Simulation summary

## SnPb3SSe3 (I4mm)
r²SCAN results
formation energy: -0.61 eV per atom

## ZrPd2CoSi4 (Pm)
r²SCAN results
formation energy: -0.47 eV per atom